Computed values

SevenNet-l3i5 (machine-learned potential) predicts that a neutral N vacancy (next to 1 Al, 3 In and 2 Sc) in Sc2In3AlN6 (Pm) (24-atom cell, from the pure elements) has a formation energy of 1.87 eV.